1. amorphous SiO₂ with 4.1 OH/nm², reaction Mo(cht)(CO)3 → Mo(cht)(CO)2* + CO (Mo(cht)(CO)3 = tricarbonyl(cycloheptatriene)molybdenum) at a full inhibitor layer of bis(dimethylamino)dimethylsilane (bound by SiMe2(NMe2)2 + H* → SiC4H12N* + C2H7N; 2.1 per nm²), cell footprint 1.45 nm², gas pressure set to 10 Pa: transition-state theory on optB88-vdW//r2SCAN+rVV10 (remark: not checked against measurements; an unconfirmed saddle; one patch of a glass that a learned potential made; other bonds change too; the slab has a lower form; with estimated vibrations) log10 of the site-normalized net reaction rate in s⁻¹ at 150 °C, with competing channels neglected -16.3, log10 of the site-normalized net reaction rate in s⁻¹ at 250 °C, with competing channels neglected -13.5, log10 of the site-normalized net reaction rate in s⁻¹ at 350 °C, with competing channels neglected -11.5